DFT results

L21 ScNi2Al, (110) slab, 8.5 Å film / mBEEF / density of states within about 0.2 eV of the Fermi level: 0.622 states/eV per atom
Pd4Si, slab cut parallel to the (101) plane, about 9 Å thick, with Pt for the outermost Pd / DFT-HSE06 / density of states within about 0.2 eV of the Fermi level: 0.301 states/eV per atom
Hf2NiZnN (space group P4/nmm) / vdW-DF3-opt1 / density of states within about 0.2 eV of the Fermi level: 0.432 states/eV per atom
monoclinic CoCu5Al4 (space group C2/m, monoclinic), (010) slab, 7.9 Å film / BEEF-vdW / density of states within about 0.2 eV of the Fermi level: 0.519 states/eV per atom / largest spin moment on one atom: 1.521 μB